First-principles data

TiV₂B₄ (#71) by r2SCAN meta-GGA -> reflectance (450 nm) 48 %, reflectance (550 nm) 52 %, reflectance (633 nm) 54 %, reflectance (650 nm) 55 %
C5H6AgN3O2 (Fdd2) by r²SCAN+rVV10 -> bulk modulus 23 GPa